SiC (silicon carbide) in P6₃mc, Si-site Sn at the Si-core Frank partial dislocation of vacancy character, 4H polytype, Burgers vector 1/4[0001], line along ⟨11-20⟩, fault plane (0001), lowest core structure found, one defect per 12.3 Å of line by r2SCAN → distance from Sn to its nearest atom (at the core, charge 0) 2.14 Å, Löwdin charge of Sn (at the core, charge 0) 1.02 e, distance of its best site from the core's centre (charge 0) 2.0 Å, excess Voronoi volume of its best site in the clean core (charge 0) 13.7 %
interstitially incorporated Sn in amorphous La₂O₃, charge +4, mean over cells' lowest sites by r2SCAN (remark: this method missed its lab check; a learned potential made the glass) → distance from Sn to its nearest atom 1.99 Å
AlN (aluminum nitride) in P6₃mc, Sn_Al at a c-type screw threading dislocation, Burgers vector [0001], line along [0001], lowest core structure found, one defect per 10.0 Å of line by r2SCAN → distance from Sn to its nearest atom (in the bulk, charge +1) 2.03 Å, Löwdin charge of Sn (in the bulk, charge +1) 1.47 e
an extra Sn atom in hydrogenated amorphous silicon carbide (SiC:H) with 42% H, charge +1, mean over cells' lowest sites by r2SCAN (remark: this method missed its lab check; the glass is a bond-switching model) → distance from Sn to its nearest atom 2.07 Å
interstitially incorporated Sn in amorphous Si₄O₅N₂, charge +2, mean over cells' lowest sites by r2SCAN (remark: this method missed its lab check; a learned potential made the glass) → distance from Sn to its nearest atom 2.13 Å